Computed values

- BCl3 adsorption on GaN(0001) with Cl coverage of three quarters relative to the top Ga atoms, non-dissociative adsorption, θ = 0.95 nm⁻²: r²SCAN+rVV10 (remark: distant slab atoms move, so it may depend on the cell's size; the slab has an unscreened polarization field) shortest nonbonded distance from adsorbate B to surface Cl 3.27 Å, largest change in B-Cl bond length on adsorption 0.002 Å
- short-circuited TiN(111)/Hf0.5Zr0.5O2(001)/TiN(111) capacitor with a polar Pca2_1 film and Ti-terminated electrodes, 8 cation planes thick, ordered alloy, rock-salt TiN strained to fit the film, single domain, polarization counted from cubic fluorite, with Ge in place of all the outermost cations at its top interface, polarized toward the top interface, at the interface that the polarization points away from: r²SCAN+rVV10 (remark: not checked against measurements; an interface reacted) areal density of contacts from the film's O to the electrode's Ti 22.7 per nm², shortest length of contacts from the film's O to the electrode's Ti 2.08 Å, mean length of contacts from the film's O to the electrode's Ti 2.15 Å, areal density of contacts from the film's Zr to the electrode's Ti 13.9 per nm², shortest length of contacts from the film's Zr to the electrode's Ti 2.93 Å, mean length of contacts from the film's Zr to the electrode's Ti 3.49 Å
- A-type La2O3, carbon at the oxygen position, total magnetic moment 2 μB for q = +2 and 1 μB for q = +1: DD-r²SCAN (remark: one charge is never the lowest (negative U); such values missed their lab check) vertical emission energy if radiative (electron capture at charge +2) 1.46 eV, vertical photoionization energy (electron release from charge +1) 3.58 eV
- clean rutile SnO2(110), ordered monolayer of the phosphonic acid C11H25O4P (R-PO(OH)2 → RPO3H* + H*, R = 11-hydroxyundecyl, H* on a surface anion): rev-vdW-DF2 (remark: not checked against measurements; sensitive to the slab's thickness; a small difference, which magnifies errors; at one density or more, a proton has passed between the heads, so the equation gives their average form; at one density or more, protons moved, so the layer isn't quite the equation's product) reaction energy per added molecule (on going from 2.33 to 3.11 per nm², negative if favourable) -3.0 eV
- polar Pca2₁ ZrO2 containing La on 6.25% of cation sites together with compensating O-site vacancies on 1.56% of O sites, (111) film, -2% biaxial strain, one Zr30La2O63 SQS, lowest-barrier unconstrained switching path found, 32 f.u.: r²SCAN+rVV10 (remark: not checked against measurements) switching barrier 28.6 meV per formula unit
- CF2(a) → CF(a) + F(a) on the Rh(100) facet: r²SCAN+rVV10//rev-vdW-DF2 (remark: the same calculation in rev-vdW-DF2 missed its lab check) activation barrier from the adsorbed reactant 0.27 eV
- amorphous-phase Ga2O3, Ga atom (bonded to 4 O; 3.80 Å from the defect) at an O vacancy (charge 0; the missing O was bonded to 2 Ga; nearest metals Ga at 1.4 Å, Ga at 1.6 Å, Ga at 2.7 Å, Ga at 3.6 Å and Ga at 3.6 Å): DFT (r2SCAN) (remark: such values missed their lab check; a learned potential made the glass) quadrupole coupling C_Q of ⁷¹Ga -18.9 MHz, field-gradient asymmetry η 0.54
- ferroelectric orthorhombic HfO2, nitrogen at the oxygen position paired with nitrogen at the oxygen position, charge +1, spin 1/2, on the O site with 3 Hf at a mean 2.10 Å and the O site with 3 Hf at a mean 2.10 Å, about C1 symmetry, nucleus: O with 4 Hf at 2.11 to 2.25 Å, 3.14 Å from the atom with the most spin: hybrid DFT (HSE06) (remark: the electron may be partly the host's own) principal ¹⁷O hyperfine value (smallest in size) -1.96 MHz, principal ¹⁷O hyperfine value (middle in size) -2.57 MHz, principal ¹⁷O hyperfine value (largest in size) -6.66 MHz, core-polarization part of the isotropic ¹⁷O hyperfine coupling 0.71 MHz
- (2×2)-O_hcp/Ru(0001) at θ_O = 0.25, surface O atom (bonded to 2 Ru, and to Ti of the adsorbate; 0.4 Å above the adsorbate-free surface's top heavy atom) beside intact adsorbed TiF4, surface coverage 0.99 nm⁻²: r²SCAN+rVV10 (remark: a bond of the surface opens) shortest bond length O-Ru 2.06 Å, longest bond length O-Ru 2.19 Å, bond length O-Ti (to the adsorbate) 1.87 Å
- bare NiAl(110) surface, ordered monolayer of the amine C6H7N (R-NH2 → RNH2*, R = phenyl), molecular coverage 3.46 nm⁻², 2 per periodic cell: r²SCAN+rVV10 on rev-vdW-DF2 geometries (remark: this kind of calculation missed its lab check; such changes were mostly too negative) change in work function on coating -2.04 eV
- amorphous InGaZnO_x (In/Ga/Zn molar ratio 2/1/3), O atom (bonded to 2 In and 1 Ga; 2.95 Å from the defect) at an O vacancy holding one H (charge -1; as H on metal; the missing O was bonded to 2 In, 1 Ga and 1 Zn; nearest metals In at 1.8 Å, In at 2.2 Å, Ga at 2.4 Å, Zn at 2.8 Å and Zn at 3.4 Å): HSE06 on r²SCAN geometries (remark: such values missed their lab check; a learned potential made the glass; it may ionize in a larger cell; metals trap two of the electrons, and in HSE06 such forms are almost never as stable as charge +1; includes a lasting rearrangement of the glass; the sign means little, as η is near 1) quadrupole coupling C_Q of ¹⁷O 4.97 MHz
- the aqueous oxidation of the Si-Si bond of SiH2(SiH3)-SiH3 (a cluster model of silicon) by HO2⁻, 1 further explicit water, etchant at 1 mol/L, multistep oxidation: B3LYP-D4/C-PCM (remark: this method missed its lab check; with so few waters the barrier may be far off) Gibbs energy rise at 25 °C (between the two points that set ωB97M-V's barrier) 43.4 kJ/mol
- amorphous Al2O3 on amorphous In3GaZn2O8, O atom (bonded to 3 Al at 1.79 to 1.86 Å; 2.7 Å from the defect's centre; 1.2 Å into the amorphous Al2O3 from the interface) at an O vacancy (charge 0; 1.1 Å into the amorphous In3GaZn2O8 from the interface) in a stack: HSE06 ΔSCF (remark: atoms' shifts narrowly missed their lab check; one small model of the interface; includes a wider rearrangement of the stack; atoms move off their sites) core-level O 1s binding-energy shift (relative to the same atom without the defect) -0.16 eV
- gas-phase dissociation TeCl(OSiMe3)⁺ → Te(OSiMe3) + Cl⁺: ωB97M-V//ωB97X-D3(BJ) (remark: not checked against measurements) dissociation energy at 0 K 7.71 eV
- the aqueous cleavage of the Si-Si bond of SiF3-SiH3 (a cluster model of silicon) by water (helped by NH3), 3 further explicit waters, etchant at 1 mol/L, an alternative to the lowest path found, associative path: ωB97M-V/SMD//B3LYP-D4 (remark: this method missed its lab check) Gibbs energy barrier at 25 °C (largest rise from the reactants or any minimum reached first) 75.2 kJ/mol
- the reaction SiH4* → SiH3* + H* on Si-terminated NbSi2(10-12) precovered with 3.9 N(CH3)2 per nm², 1.53 nm² cell: harmonic transition-state theory on r²SCAN+rVV10//rev-vdW-DF2 (remark: the same calculation in rev-vdW-DF2 missed its lab check on clean surfaces' barriers; the layer rearranges into a higher form than its reference, and a lower one may exist; it may split as it lands) log10 of the forward rate constant in s⁻¹ (200 °C) 13.0, log10 of the forward rate constant in s⁻¹ (300 °C) 13.1, log10 of the forward rate constant in s⁻¹ (400 °C) 13.1